First-principles data

aq. ClO⁻ oxidation of Ge(OH)₃-SiH₃ (Ge-Si bond, cluster model for SiGe), stepwise oxidative pathway, 1 M etchant, 3 added explicit waters
functional: r2SCAN-D4/SMD//B3LYP-D4
remark: this method missed its lab check; only the oxidant's O transfer was searched, and its Cl transfer may be much faster; ωB97M-V's barriers for Ge and SiGe are far above those from measured etch rates
Gibbs free energy of activation ΔG‡ at 25 °C for the greatest climb from the reactants or any previously reached minimum: 28.3 kJ mol⁻¹
log10 of the Eyring rate constant per bond (s⁻¹) at 25 °C and 1 M etchant: 7.8

Si–O bond-breaking reaction of H₃PO₄ with the tin silicate cluster SiF₃-OSn(OH)₃ in water, 3 added explicit waters, c(etchant) = 1 mol/L, associative path instead of the lowest path located
functional: ωB97M-V/SMD//B3LYP-D4
remark: this method missed its lab check; the metal has fewer neighbors than in many solids, so may react far more easily than its film; the metal may hold too few waters; forms with a further bridge, which can be much lower, were left out
Gibbs free energy of activation ΔG‡ at 25 °C for the greatest climb from the reactants or any previously reached minimum: 49.8 kJ mol⁻¹

aqueous cleavage of the Si-Si bond of Si(OH)3-SiH2PH2 (a cluster model of phosphorus-doped silicon) by F⁻, 3 additional explicit water molecules, 1 M etchant, associative mechanism
functional: PBE0-D3(BJ)/SMD//B3LYP-D4
remark: this method missed its lab check
Gibbs free energy of activation ΔG‡ at 25 °C for the greatest climb from the reactants or any previously reached minimum: 49.0 kJ mol⁻¹
log10 of the Eyring rate constant per bond (s⁻¹) at 25 °C and 1 M etchant: 4.2

aqueous H₂O₂ oxidation of the Si-H bond of SiH(NH₂)₂-H, a model cluster for H-rich nitride or polysilazane, stepwise oxidative pathway, 1 M etchant, 3 added explicit waters
functional: PBE0-D3(BJ)/SMD//B3LYP-D4
remark: this method missed its lab check
Gibbs free energy of activation ΔG‡ at 25 °C for the greatest climb from the reactants or any previously reached minimum: 67.6 kJ mol⁻¹
log10 of the Eyring rate constant per bond (s⁻¹) at 25 °C and 1 M etchant: 0.9

Si–Si bond oxidation in Si(SiH₃)₂F-SiH₃ (Si cluster model) by aqueous ClO⁻, stepwise oxidative pathway, 1 M etchant, 3 added explicit waters
functional: ωB97M-V/C-PCM//B3LYP-D4
remark: this method missed its lab check; rough, as its top isn't a saddle; only the oxidant's O transfer was searched, and its Cl transfer may be much faster
Gibbs free energy of activation ΔG‡ at 25 °C for the greatest climb from the reactants or any previously reached minimum: 33.2 kJ mol⁻¹
log10 of the Eyring rate constant per bond (s⁻¹) at 25 °C and 1 M etchant: 7.0

aqueous cleavage of the Si-O bond of Si(CH3)2-O in the ring Si(CH3)2O(SiH2O)3 (a cluster model of a low-k organosilicate) by acid hydrolysis with H3O⁺, 3 additional explicit water molecules, 1 M etchant, associative mechanism
functional: PBE0-D3(BJ)/SMD//B3LYP-D4
remark: this method missed its lab check; probably too high, as the hydronium must stay beside the bond
Gibbs free energy of activation ΔG‡ at 25 °C for the greatest climb from the reactants or any previously reached minimum: 103.7 kJ mol⁻¹
log10 of the Eyring rate constant per bond (s⁻¹) at 25 °C and 1 M etchant: -5.4

the aqueous cleavage of the Si-N bond of SiF3-NHSiF3 (a cluster model of silicon nitride) by water (helped by H3PO4), 3 further explicit waters, etchant at 1 mol/L, associative path
functional: PBE0-D3(BJ)/SMD//B3LYP-D4
remark: this method missed its lab check; ωB97M-V's Si-N barriers are far below those from measured etch rates
Gibbs free energy of activation ΔG‡ at 25 °C for the greatest climb from the reactants or any previously reached minimum: 43.5 kJ mol⁻¹
log10 of the Eyring rate constant per bond (s⁻¹) at 25 °C and 1 M etchant: 5.2

aqueous cleavage of the Si-H bond of Si-H at a corner of a ten-atom cage cut from silicon and capped with H, as on a (111) face (a cluster model of silicon) by F⁻ with NH4⁺, associative mechanism, not the lowest pathway located, 3 additional explicit waters, preformed etchant complex at 1 mol/L
functional: ωB97M-V/C-PCM//B3LYP-D4
remark: this method missed its lab check; rough, as a constrained structure stands in for a saddle
Gibbs free energy of activation ΔG‡ at 25 °C for the greatest climb from the reactants or any previously reached minimum: 143.7 kJ mol⁻¹